Simulation summary

We ran r2SCAN on Y2Ni3P (Fmmm) and found that its D(EF) is 0.46 per eV per atom.
We ran r2SCAN on the 193Ir Mössbauer spectrum of Hf2ZrIr3 (Cmmm) and found that its average isomer shift relative to Ir metal is 1.35 mm/s.
When orthorhombic Dy3Ru4Si12 (Cmce, orthorhombic) is calculated with r2SCAN, the 5d-projected electron count per Dy site in the occupied bands is 2.2, the DOS-weighted average of E − EF over occupied Dy 5d states is -3.75 eV, the 4d-projected electron count per Ru site in the occupied bands is 7.6, the DOS-weighted average of E − EF over occupied Ru 4d states is -3.30 eV, the 3p-projected electron count per Si site in the occupied bands is 2.7 and the DOS-weighted average of E − EF over occupied Si 3p states is -4.61 eV.
When Y3Ni7Si2 (R-3m) is calculated with r2SCAN, the bulk modulus K is 140 GPa.